{"formula": "bare Mo(110)", "case": "reaction [C4H9S]* + TaCl5 → Cl* + [C4H9S]TaCl4* at a full inhibitor layer of butanethiol (bound by BuSH → C4H9S* + ½ H2; 5.9 per nm²), less one molecule per cell,, 1.54 nm² cell", "xc": "r2SCAN+rVV10", "Bader charge of the reacting Mo atom at the transition state [e]": 0.15, "Bader charge of the reacting S atom at the transition state [e]": -0.64, "Bader charge of the reacting Ta atom at the transition state [e]": 1.80, "Bader charge of the reacting Cl atom at the transition state [e]": -0.64}
{"formula": "bare W(110)", "case": "reaction Mo(NMe2)4 → Mo(NMe2)3* + NMe2* (Mo(NMe2)4 = tetrakis(dimethylamido)molybdenum) at a full inhibitor layer of aniline (bound by aniline → C6H6N* + ½ H2; 2.0 per nm²), 1.48 nm² cell", "xc": "r2SCAN+rVV10", "remark": "its electronic state is in doubt", "Bader charge of the reacting Mo atom at the transition state [e]": 1.53, "Bader charge of the reacting N atom at the transition state [e]": -1.17}